Calculated properties

Formula  Case  Functional  Remark  Result
amorphous ternary oxide containing indium and zinc in a mole ratio of 1 to 1  Zn atom (bonded to 4 O at 1.93 to 2.08 Å), quenched sample no. 2, free of defects  HSE06 on r2SCAN geometries  such values missed their lab check; a learned potential made the glass  quadrupole coupling C_Q of ⁶⁷Zn -16.4 MHz
a-InGaZnO₄  Zn atom (bonded to 4 O; 3.62 Å from the defect) at interstitial H (charge -1; as a hydroxyl; nearest metals Ga at 2.3 Å, In at 2.8 Å, In at 2.9 Å, In at 3.2 Å and In at 3.3 Å)  LAK on r2SCAN geometries  such values missed their lab check; a learned potential made the glass; it may ionize in a larger cell; metals trap two of the electrons, and in HSE06 such forms are almost never as stable as charge +1  quadrupole coupling C_Q of ⁶⁷Zn 28.2 MHz
amorphous 5:1:6 indium-gallium-zinc oxide  Zn atom (bonded to 4 O; 2.93 Å from the defect) at interstitial H (charge -1; as H on metal; nearest metals Ga at 1.6 Å, Ga at 2.4 Å, Zn at 2.4 Å, Zn at 2.9 Å and In at 3.2 Å)  LAK on r2SCAN geometries  such values missed their lab check; a learned potential made the glass; usually not the lowest form at this charge  quadrupole coupling C_Q of ⁶⁷Zn 29.9 MHz
amorphous 1:3:6 indium-gallium-zinc oxide  Zn atom (bonded to 4 O at 1.87 to 2.02 Å), quenched sample no. 4, free of defects  r2SCAN  such values missed their lab check; a learned potential made the glass; the sign means little, as η is near 1  quadrupole coupling C_Q of ⁶⁷Zn -15.4 MHz; field-gradient asymmetry η 0.93
amorphous ternary oxide containing indium and zinc in a mole ratio of 1 to 3  Zn atom (bonded to 4 O at 1.93 to 2.04 Å), quenched sample no. 3, free of defects  LAK on r2SCAN geometries  such values missed their lab check; a learned potential made the glass  quadrupole coupling C_Q of ⁶⁷Zn 23.5 MHz
amorphous 1:1:4 indium-gallium-zinc oxide  Zn atom (bonded to 4 O; 3.31 Å from the defect) at an O vacancy holding two H (charge 0; as two H on metals; the missing O was bonded to 1 Ga and 2 Zn; nearest metals Zn at 1.8 Å, Zn at 1.9 Å, Ga at 2.4 Å, Zn at 3.3 Å and Ga at 3.3 Å)  LAK on r2SCAN geometries  such values missed their lab check; a learned potential made the glass  quadrupole coupling C_Q of ⁶⁷Zn 16.8 MHz
amorphous 5:1:3 indium-gallium-zinc oxide  Zn atom (bonded to 3 O and 1 H; to 4 O without the defect; 1.78 Å from the defect) at an O vacancy holding one H (charge -1; as H on metal; the missing O was bonded to 1 Ga and 2 Zn; nearest metals In at 1.6 Å, In at 1.8 Å, Zn at 1.9 Å, Zn at 3.5 Å and In at 3.6 Å)  LAK on r2SCAN geometries  such values missed their lab check; a learned potential made the glass; it may ionize in a larger cell; metals trap two of the electrons, and in HSE06 such forms are almost never as stable as charge +1  quadrupole coupling C_Q of ⁶⁷Zn -25.5 MHz
amorphous 1:1:2 indium-gallium-zinc oxide  Zn atom (bonded to 4 O; 3.29 Å from the defect) at an O vacancy holding two H (charge 0; as two H on metals; the missing O was bonded to 2 In and 2 Zn; nearest metals Zn at 2.1 Å, Zn at 2.2 Å, In at 2.2 Å, In at 2.5 Å and Zn at 3.5 Å)  HSE06 on r2SCAN geometries  such values missed their lab check; a learned potential made the glass; the sign means little, as η is near 1  quadrupole coupling C_Q of ⁶⁷Zn -32.8 MHz
amorphous ternary oxide containing indium and zinc in a mole ratio of 1 to 5  Zn atom (bonded to 4 O; to 5 O without the defect; 3.17 Å from the defect) at interstitial H (charge -1; as a hydroxyl; nearest metals Zn at 2.4 Å, Zn at 2.5 Å, Zn at 2.5 Å, Zn at 2.6 Å and Zn at 2.7 Å)  LAK on r2SCAN geometries  such values missed their lab check; a learned potential made the glass; metals trap two of the electrons, and in HSE06 such forms are almost never as stable as charge +1; includes a lasting rearrangement of the glass  quadrupole coupling C_Q of ⁶⁷Zn 19.0 MHz
amorphous 2:1:3 indium-gallium-zinc oxide  Zn atom (bonded to 4 O; 3.48 Å from the defect) (the higher in coupling of 2 such) at an O vacancy (charge 0; the missing O was bonded to 2 In and 1 Zn; nearest metals Zn at 1.7 Å, In at 1.9 Å, In at 2.1 Å, In at 3.3 Å and Zn at 3.5 Å)  HSE06 on r2SCAN geometries  such values missed their lab check; a learned potential made the glass; it may ionize in a larger cell  quadrupole coupling C_Q of ⁶⁷Zn 23.3 MHz
amorphous 3:1:2 indium-gallium-zinc oxide  Zn atom (bonded to 4 O at 1.92 to 1.99 Å), quenched sample no. 7, free of defects  LAK on r2SCAN geometries  such values missed their lab check; a learned potential made the glass  quadrupole coupling C_Q of ⁶⁷Zn 9.2 MHz
amorphous ternary oxide containing gallium and zinc in a mole ratio of 1 to 5  Zn atom (bonded to 4 O at 1.93 to 2.07 Å), quenched sample no. 1, free of defects  r2SCAN with semicore states  such values missed their lab check; a learned potential made the glass  quadrupole coupling C_Q of ⁶⁷Zn 13.6 MHz
amorphous 3:1:1 indium-gallium-zinc oxide  Zn atom (bonded to 4 O; 3.91 Å from the defect) at an O vacancy (charge 0; the missing O was bonded to 2 In and 1 Zn; nearest metals In at 2.0 Å, Zn at 2.1 Å, In at 2.6 Å, In at 2.7 Å and Ga at 3.4 Å)  LAK on r2SCAN geometries  such values missed their lab check; a learned potential made the glass; it may ionize in a larger cell  quadrupole coupling C_Q of ⁶⁷Zn 16.5 MHz
amorphous 1:3:2 indium-gallium-zinc oxide  Zn atom (bonded to 5 O; to 4 O without the defect; 2.46 Å from the defect) at interstitial H (charge +1; as a hydroxyl; nearest metals Zn at 2.4 Å, In at 2.4 Å, Zn at 2.5 Å, Zn at 2.7 Å and Zn at 2.7 Å)  HSE06 on r2SCAN geometries  such values missed their lab check; a learned potential made the glass  quadrupole coupling C_Q of ⁶⁷Zn 28.1 MHz